Computed values

Ca2S3SeSn2 (I4/mmm, No. 139) was studied in DFT (r2SCAN), where its K0 equals 58 GPa. Within DFT (r2SCAN), Ge2TaTi2Zr (P4mm, No. 99) is found to have a K0 of 154 GPa. Within DFT-PBEsol, LaNi4Zn2 (I4/mmm, No. 139) is found to have a K0 of 131 GPa. Within rVV10, Hf2S4Te2Zr (C2/m, No. 12) is found to have a K0 of 30 GPa.